Simulation summary

WSi<sub>5</sub>C<sub>6</sub> [P2], P-for-C substitution (P<sub>C</sub>) (next to 3 Si and 1 W), substituted fraction x = 1/12 by BEEF-vdW (remark: doubtful: it includes the strain energy of another functional's geometry) => energy of substitution 0.9 eV
Ge10Si5C [Pm], In substituting for Ge (site 3 of 10), 1 in 20 by hybrid DFT (HSE06) => energy of substitution 0.9 eV
L10 AuCu [P4/mmm], Ga-for-Cu substitution (Ga<sub>Cu</sub>), substituted fraction x = 1/16 by hybrid DFT (HSE06) (remark: doubtful: it relaxed to a cell whose proportions differ from the given one's by over 8%) => energy of substitution -0.3 eV
MgSc2Zr [P4/mmm], W substituting for Zr, 1 in 8 by hybrid DFT (HSE06) => energy of substitution 1.3 eV
VCo7 [P-6m2], Pt substituting for Co (site 2 of 3), 1 in 21 by PET-OMat-S (machine-learned potential) => energy of substitution -0.3 eV
G-phase MnAl<sub>12</sub>, Si-for-Mn substitution (Si<sub>Mn</sub>), substituted fraction x = 1/4 by rev-vdW-DF2 (remark: doubtful: it includes the strain energy of another functional's geometry) => energy of substitution 3.2 eV
BaAu<sub>3</sub>Si [P2<sub>1</sub>/m], Sn-for-Si substitution (Sn<sub>Si</sub>), substituted fraction x = 1/6 by DFT (r2SCAN) => energy of substitution 0.2 eV
In<sub>3</sub>GaAl<sub>2</sub>N<sub>6</sub> [R3], B-for-Ga substitution (B<sub>Ga</sub>), substituted fraction x = 1/4 by DFT (r2SCAN) => energy of substitution 1.8 eV
Mg2SiO4 [Cmc21], Te substituting for Mg (4-fold site), 1 in 20 by DFT (r2SCAN) (remark: doubtful: the cell isn't fully relaxed) => energy of substitution 9.6 eV
Ga<sub>3</sub>S<sub>4</sub> [I4<sub>1</sub>/amd], Zn-for-Ga substitution (Zn<sub>Ga</sub>) (4-fold site), substituted fraction x = 1/12 by OFR2 (remark: doubtful: it includes the strain energy of another functional's geometry) => energy of substitution -1.0 eV
YRuAl11 [C2/m], Lu substituting for Y, 1 in 4 by hybrid DFT (HSE06) => energy of substitution 0.4 eV
Ag<sub>2</sub>SnBiTe<sub>4</sub> [P2/m], W-for-Bi substitution (W<sub>Bi</sub>), substituted fraction x = 1/4 by OFR2 (remark: doubtful: it includes the strain energy of another functional's geometry) => energy of substitution 2.1 eV
MgBeSi2As4 [I-4], In substituting for Si (site 2 of 2), 1 in 10 by MACE-MPA-0 (machine-learned potential) => energy of substitution 0.0 eV
ordered Cd<sub>0.25</sub>Hg<sub>0.75</sub>Te [R3m], In-for-Hg substitution (In<sub>Hg</sub>) (site 2 of 3), substituted fraction x = 1/12 by r²SCAN+D3(BJ) (remark: doubtful) => energy of substitution -0.1 eV
PtS [P42/m], B substituting for Pt (site 1 of 3), 1 in 16 by r²SCAN+rVV10 => energy of substitution 2.9 eV
Mg<sub>4</sub>IrNiIn<sub>2</sub> [P-6m2], Cd-for-Mg substitution (Cd<sub>Mg</sub>) (next to 3 In, 3 Ir, 4 Mg and 1 Ni), substituted fraction x = 1/16 by rMS-RPBEl (remark: doubtful: it includes the strain energy of another functional's geometry) => energy of substitution 0.2 eV
δ-AuSn [P63/mmc], Fe substituting for Au, 1 in 16 by r²SCAN+rVV10 => energy of substitution 0.8 eV
Sn<sub>2</sub>PtS<sub>2</sub>Se<sub>4</sub> [P3m1], As-for-S substitution (As<sub>S</sub>) (next to 3 Pt), substituted fraction x = 1/8 by r²SCAN+rVV10 => energy of substitution 0.7 eV
2H-niobium diselenide, I-for-Se substitution (I<sub>Se</sub>), substituted fraction x = 1/16 by rev-vdW-DF2 => energy of substitution -0.2 eV
Sn<sub>5</sub>Ge<sub>4</sub>Si<sub>3</sub> [P3m1], Pb-for-Si substitution (Pb<sub>Si</sub>) (next to 3 Ge and 1 Sn), substituted fraction x = 1/9 by DFT (r2SCAN) => energy of substitution -0.2 eV
NbGaF6 [P312], Ta substituting for Nb, 1 in 6 by DFT (r2SCAN) (remark: doubtful: it includes the strain energy of another functional's geometry) => energy of substitution -0.7 eV
HfAlC<sub>2</sub> [P4/mmm], Sn-for-Al substitution (Sn<sub>Al</sub>), substituted fraction x = 1/8 by MACE-MPA-0 (machine-learned potential) => energy of substitution 1.4 eV
SnSi<sub>6</sub>C<sub>4</sub>Ge<sub>3</sub> [P1], B-for-Si substitution (B<sub>Si</sub>) (site 1 of 6), substituted fraction x = 1/18 by DFT (r2SCAN) => energy of substitution 1.6 eV
Ca<sub>3</sub>Ir<sub>4</sub>Si<sub>4</sub> [I-42m], Co-for-Ir substitution (Co<sub>Ir</sub>), substituted fraction x = 1/12 by DFT (PBEsol) => energy of substitution 0.7 eV